Computed values

PBEsol run on cubic Sc2O3, diffusion of O-site F via O vacancies, path: the lowest for long-range travel, charge +1 (remark: a rival form or path lies close; not checked against measurements) finished: migration volume ΔVm = ∂Em/∂P = 2.2 Å³, biaxial strain sensitivity of the activation energy for migration, (001) plane, tension positive, signed minimum over orientations = -111 meV/%, highest slope of migration energy vs. tensile biaxial strain in the (001) plane among hop orientations = 83 meV/%, minimum strain derivative of the migration barrier over orientations, uniaxial stress along [110] (tensile strain positive) = -46 meV/%, maximum strain derivative of the migration barrier over orientations, uniaxial stress along [110] (tensile strain positive) = 51 meV/%